amorphous multicomponent oxide with In, Ga and Zn cations in a mole ratio of 2:3:1, O atom (neighbours In at 2.08 Å (which has 6 O), In at 2.13 Å (5 O), In at 2.14 Å (6 O)), defect-free quenched configuration #1, spectral broadening 1 eV, measured ZnO peak used as the energy calibration standard
functional: r²SCAN with a full core hole
remark: not checked against measurements; a learned potential made the glass
absolute height of the 1st of 2 peaks in the oxygen K-edge absorption spectrum: 0.96 Mb
X-ray absorption cross-section σ at the 2nd of 2 O K-edge peaks: 0.65 Mb

RhSi [No. 62], copper diffusion by exchange with a vacancy, Si sublattice, paired with V_Si, lattice parameters b < a < c, rich limits at the elemental references or the onset of spontaneous vacancy formation, other compounds not considered
functional: RPBE on r²SCAN geometries
remark: the same calculation in r2SCAN missed its lab check; diffusion in real samples may be far faster
E_a for diffusion, equilibrium c_v, Rh-rich: 1.53 eV
E_a for diffusion, equilibrium c_v, Si-rich: 3.11 eV

corundum (Al2O3), complex formed by a carbon-on-aluminum substitution and a germanium-on-aluminum substitution (C_Al–Ge_Al), charge -1, spin 1/2, about C3 symmetry, nucleus: Ge with 3 O at 1.89 Å and 1 C at 1.91 Å, part of the defect and with the most spin
functional: r²SCAN on HSE06 geometries
remark: this charge is never the stable one
e²qQ/h of ⁷³Ge: 126 MHz
spin-up minus spin-down electron count in the atom's Voronoi cell: 0.462 electrons

Sn_4 on Si(111):CH3, one CH3 per outermost Si atom, unreacted adsorbed state
functional: r²SCAN+rVV10
remark: this method missed its lab check
flat-lying to heaped or upright conversion energy: 0.22 eV

single F-for-O substitution in an amorphous InGaZnO4 model obtained by cooling at 270 K ps⁻¹
functional: HSE06 hybrid DFT
remark: a learned potential made the glass; not checked against measurements; a lower hop is often missed; one hop doesn't show how mobile it is
σ over sites of the minimum single-hop migration barrier, F at q = +1: 0.58 eV

AlN(10-10), with one OH on each top Al and one H on each top N, band of the Al-O stretch of OH bonded to Al and Hf (one mode per cell) at the reacting site after the step O-H* + HfCl4 → O-HfCl3* + HCl, 0.9 nm² cell
functional: rev-vdW-DF2
remark: not checked against measurements; the product may have lower forms
IR band intensity per simulation cell (electric field along the surface normal): 6.8 km/mol

(10-14) surface of MnCl2, reaction Mn(THF)* + THF(g) → Mn(THF)2* at a top Mn atom (originally bonded to 5 Cl), in-plane supercell area: 1.58 nm2
functional: ωB97M-V//r²SCAN+rVV10
remark: not checked against measurements; a state may be metastable
reaction energy of the ligand's uptake: -0.60 eV

zinc blende ZnS [No. 216], complex formed by a sodium-on-zinc substitution and the hydrogen interstitial (Na_Zn–H_i), charge 0, atom: Zn with 4 S at 2.28 to 2.40 Å and 1 Na at 2.84 Å, 2.8 Å from the defect
functional: r²SCAN ΔSCF
remark: such values missed their lab check, which had only other elements
Zn 2p core-level binding energy shift from the defect-free crystal: 0.03 eV
initial-state term of ΔE_B(Zn 2p) (defective minus perfect crystal): 0.05 eV
ΔE_B(Zn 2p) due to final-state effects (vs. the pristine host): -0.02 eV

interstitial oxygen in amorphous In2O3
functional: HISS
remark: a learned potential made the glass; not checked against measurements; it may sooner change its charge at most sites; a lower hop is often missed
standard deviation over sites of the lowest single-hop barrier (charge -2, the spare oxide ion moves on): 0.57 eV
standard deviation over sites of the lowest single-hop barrier (charge 0, the O-O bond passes to another pair of O): 0.18 eV

V [No. 229], F–vacancy complex, nearest neighbors of F: 5 V
functional: r2SCAN meta-GGA
remark: run without spin, though r2SCAN would give the crystal moments
q_Bader(F): -0.84 e
V_Bader(F): 8.9 Å^3

bare Ir(111), C atom (in C5H7O2; bonded to O and 2 C; one of 2 alike) of the adsorbed product of the step Cu(acac)2 → Cu(acac)* + acac*, coverage 0.98 per nm²
functional: r²SCAN ΔSCF on r²SCAN+rVV10 geometries
remark: its lab check passed, but had no case like this; the product may have lower forms
C 1s core-level binding energy relative to E_F (calibrated against one experimental peak): 285.61 eV

In-Ga-O in the amorphous phase (In:Ga at. ratio 1:2), O atom (bonded to 3 Ga; 3.69 Å from the defect) at an O vacancy with one H 3.4 Å away (charge +1; as H on metal; the missing O was bonded to 1 In and 3 Ga; the metals nearest to the vacant site are Ga at 1.8 Å, Ga at 2.0 Å, Ga at 2.2 Å, In at 2.7 Å and Ga at 3.3 Å)
functional: LAK on r²SCAN geometries
remark: such values missed their lab check; a learned potential made the glass
C_Q (e²qQ/h) of ¹⁷O: 4.98 MHz

Zn_Hf near the a-HfO2/a-In3GaZn2O8 interface, 8-coordinated site (all O) in amorphous HfO2, 0.9 Å away from interface 2
functional: TASK
remark: one site in one model; a metastable level in HSE06; the glass itself may hold the carrier; the same calculation in HSE06 missed its lab check
(-1/-2) charge transition level above the VBM of amorphous In3GaZn2O8: 0.45 eV

amorphous SiO2 with 4.1 OH per nm², band of the bend of OH bonded to Si (the highest in wavenumber of 3 such; one mode per cell) at the reacting site before the step O-H* + SiMe3(NMe2) → O-SiMe2(NMe2)* + CH4, 1.5 nm² cell
functional: DFT (PBEsol)
remark: such values missed their lab check in r2SCAN+rVV10; one small patch, and a learned potential made the glass
band position (harmonic approximation): 1176 1/cm

p(2×2) asymmetric-dimer phase of clean Si0.5Ge0.5(100), O atom (bonded to H and C, and to Si of the surface) of intact adsorbed iPrOH, surface concentration Γ = 0.82 nm⁻²
functional: HSE06 ΔSCF on r²SCAN+rVV10 geometries
remark: not checked against measurements; one random arrangement of the alloy
core-electron binding-energy shift of O 1s relative to O bonded to H and C in isopropanol vapour: 0.80 eV

HfCp(NMe2)3 adsorbed on GaN(0001), with OH on three in four of the top Ga atoms and H2O on the rest, undissociated, 0.95 molecules/nm²
functional: HSE06-D3//r²SCAN+rVV10
remark: not checked against measurements; the slab has an unscreened polarization field; the surface is metastable, as it has a lower form
adsorption energy, negative when adsorption is favourable: -0.81 eV